Simulation summary

1. CuZnInSe3 (Cm, No. 8): HISS CBM effective mass 0.13 mₑ